Computed values

r2SCAN shifted to the HSE06 gap run on Cu2 Gd1 O2 Pr1 Se2 (space group No. 99) finished: refractive index at 589 nm (across c) = 2.85, refractive index at 589 nm (along c) = 2.70
HSE06 run on Ag1 Mo1 O6 P1 (space group No. 14) finished: calculated least direct gap = 3.36 eV, calculated band gap with spin-orbit coupling = 3.30 eV